[r²SCAN+rVV10] free-standing (0001) La2O3 slab (hexagonal, P-3m1) comprising 6 cation layers, indexed on a 3.9 × 3.9 × 6.1 Å cell, 2×2 cell, bare, doped with 1 Si for La and 1 N for O per 53 Å² cell, dopants in the outermost cation layer (remark: not checked against measurements; includes a lasting rearrangement of the host): smallest Si-to-N distance r_min = 1.73 Å, bond-vector change averaged over bonds far from the dopants = 0.03 Å